- Ru(CO)4* → Ru(CO)3* + CO* on RuAl(100) with Al termination and a CH3 precoverage of 5.6 per nm², 1.07 nm² cell: RPBE//rev-vdW-DF2 (remark: the layer rearranges into a higher form than its reference, and a lower one may exist) energy of the transition state relative to the gas-phase reactant 0.66 eV, energy of the transition state less that on the clean surface, both relative to the gas 2.60 eV